First-principles data

When an O atom (bonded to 2 In, 1 Ga and 1 Zn; to 2 In and 1 Ga without the defect; 2.05 Å from the defect) at an O vacancy holding one H (charge -1; as H on metal; the missing O was bonded to 1 In, 1 Ga and 1 Zn; nearest metals Zn at 1.5 Å, Ga at 2.0 Å, In at 2.8 Å, In at 3.2 Å and Ga at 3.3 Å) in amorphous InGaZnO4 (cooled at 270 K/ps) is calculated with LAK on r2SCAN geometries (remark: such values missed their lab check; a learned potential made the glass; it may ionize in a larger cell; metals trap two of the electrons, and in HSE06 such forms are almost never as stable as charge +1), the nuclear quadrupole coupling constant C_Q of ¹⁷O is 2.89 MHz.